Computed values

| compound | system | functional | result |
|---|---|---|---|
| baddeleyite-type hafnia | complex of a N-on-O substitution and a N-on-O substitution, charge +3, spin 1/2, on the O site with 3 Hf at a mean 2.08 Å and the O site with 3 Hf at a mean 2.08 Å, about C1 symmetry, nucleus: O with 4 Hf at 2.03 to 2.32 Å, 3.59 Å from the atom with the most spin | PBEsol on HSE06 geometries | isotropic ¹⁷O hyperfine coupling a -3.12 MHz; axial ¹⁷O hyperfine coupling b (A∥ = a + 2b) -2.01 MHz; quadrupole coupling eQVzz/h of ¹⁷O 0.81 MHz; net spin on the atom (in its Voronoi cell) 0.014 electrons |
| alpha-quartz silicon dioxide | complex of Cu in an interstitial position and a N-on-O substitution, charge +2, spin 1, about C1 symmetry, nucleus: O with 2 Si at 1.66 to 1.67 Å and 1 Cu at 2.21 Å, 3.33 Å from the atom with the most spin | HSE | isotropic ¹⁷O hyperfine coupling a -15.4 MHz; axial ¹⁷O hyperfine coupling b (A∥ = a + 2b) -4.87 MHz; quadrupole coupling eQVzz/h of ¹⁷O 4.79 MHz; field-gradient asymmetry η 0.83; net spin on the atom (in its Voronoi cell) 0.049 electrons; net s spin on the atom (in its PAW sphere) 0.004 electrons |
| theta-aluminum oxide | oxygen–aluminum divacancy, charge -2, spin 1/2, on the Al site with 4 O at a mean 1.77 Å and the O site with 3 Al at a mean 1.83 Å, about Cs symmetry, nucleus: O with 4 Al at 1.81 to 2.02 Å, 1.99 Å from the atom with the most spin | PBEsol on HSE06 geometries | isotropic ¹⁷O hyperfine coupling a -90.6 MHz; axial ¹⁷O hyperfine coupling b (A∥ = a + 2b) -7.29 MHz; quadrupole coupling eQVzz/h of ¹⁷O -1.34 MHz; net spin on the atom (in its Voronoi cell) 0.065 electrons |